Within ωB97X-D3(BJ), gaseous AsMe2(OtBu)⁺ (doublet, cation of: (tert-butoxy)dimethylarsine) is found to have a charge on the As atom from Hirshfeld population analysis (HPA) of 0.57 e, a Hirshfeld charge q of the least positively charged methyl ligand of 0.14 e, a most positive net charge on a single CH3 ligand from Hirshfeld population analysis of 0.15 e, a Hirshfeld (stockholder) charge of the t-butoxy moiety of 0.13 e, a Hirshfeld spin population on the As atom of 0.58 and a minimum stockholder (Hirshfeld) spin population summed over the atoms of one methyl ligand of 0.09.